Simulation summary

Crystal, Space group, Method, Electron band mass [m_e]
In2Na3O6Rh, "C2/m, monoclinic", r2SCAN, 0.40
Cl7TeZr3, "P3m1, trigonal", r2SCAN+rVV10, 10.00
In5NaS8, "F-43m, cubic", r2SCAN, 0.14
BaCCuF2O3, "P6_3/m, hexagonal", r2SCAN, 22.00